First-principles data

When InGaAs2O8 (space group C2) is calculated with r²SCAN+D3(BJ)-ATM (remark: doubtful: the cell and its end members may not have kept one structure), the formation energy referenced to the C2221 phases of GaAsO4 and InAsO4 is 4.814 meV atom⁻¹.